First-principles data

We ran ωB97X-D3(BJ) on gaseous Y(NCO)3 (name: tris(isocyanato)yttrium) and found that its yttrium–nitrogen distance (centre to ligand) is 2.147 Å and its N–Y–N angle is 120 deg.